Computed values

According to MS1, MoSi2C3 [I-4m2] has a calculated E_g of 0.00 eV.

According to DFT (r2SCAN), tetragonal InCuAg2 [P4/mmm] has a ρλ figure of merit for c-axis transport of 9.704 10⁻¹⁶ Ω m².

According to SCAN+rVV10, monoclinic BiGa2Cs2AsO [Cm] has a formation energy from the elements of -0.84 eV atom⁻¹.

According to SevenNet-l3i5 (machine-learned potential), orthorhombic PdCa2O4 [Cmmm] has a wavenumber of the lowest-lying optical phonon at the Brillouin zone centre (negative if imaginary) of 132.2 cm^-1.